{"formula": "AgNCO", "sg": "R-3", "case": "cobalt substitutional on silver, site fraction 1/6", "xc": "GGA-PBEsol", "substitution energy E_sub [eV]": 0.8}
{"formula": "Ag2Cu7", "sg": "R-3", "xc": "r²SCAN", "lattice parameter a [Å]": 4.576, "c lattice constant [Å]": 19.13}
{"formula": "Ba2HfSe4", "sg": "I4/mmm", "case": "(100) facet, 5.1 Å thick", "xc": "r²SCAN", "specific surface energy [J m-2]": 0.3}
{"formula": "MgScAu4Zn2", "sg": "R-3m", "case": "neutral gold-on-magnesium antisite defect, supercell size: 32 atoms, reference: pure elements", "xc": "optB88-vdW", "remark": "doubtful: it includes the strain energy of another functional's geometry", "formation energy E_f [eV]": 1.6}
{"formula": "LaZnSi", "sg": "P6_3/mmc", "case": "neutral carbon interstitial, supercell size: 36 atoms, reference: pure elements", "xc": "GGA-PBEsol", "formation energy E_f [eV]": 1.2}
{"formula": "Bi3S4", "sg": "R-3m", "case": "two-dimensional structure, 2-layer", "xc": "r²SCAN+D3(BJ)", "cleaving energy [J m-2]": 0.3}
{"formula": "NiTeO4", "sg": "Imma", "case": "(110) facet, 6.4 Å thick", "xc": "PET-OMat-S+D3(BJ) (machine-learned potential)", "remark": "not the ground state", "specific surface energy [J m-2]": 0.9}
{"formula": "MgVO3", "sg": "Cmcm", "case": "Ir substituting for V, 1 in 6", "xc": "r²SCAN", "lattice parameter a [Å]": 5.286, "unit-cell parameter b [Å]": 9.928, "c lattice constant [Å]": 5.172, "mean nearest-neighbor distance dNN of the dopant site [Å]": 1.943, "atomic volume change ΔΩ/Ω0 [%]": -3.049}